Calculated properties

[LAK] SbTeBr in P3m1, sheet, 1 layer: hole mass (harmonic mean over directions) = 0.751 m_e
[PBEsol] Al₇P₄SbAs₂ in P1, #1: hole mass (harmonic mean over directions) = 0.309 m_e, shear modulus (Hill average) = 40.83 GPa, Young's modulus (Hill average) = 104.0 GPa, highest zone-centre vibration of the computed cell = 423.6 cm⁻¹, energy of mixing from Al7P4Sb3 and Al7P4As3 in the R3 structure = 4.710 meV/atom, Poisson's ratio (Hill average) = 0.274
[PBEsol] Rb₂AsOF₅ in I4mm, #107 (remark: doubtful): hole mass (harmonic mean over directions) = 3.850 m_e
[r2SCAN] BaSrIn₂Al₂Te₈ in P422, #89: hole mass (harmonic mean over directions) = 0.672 m_e, energy of mixing from BaInAlTe4 and SrInAlTe4 in the P4/nbm structure = 0.868 meV/atom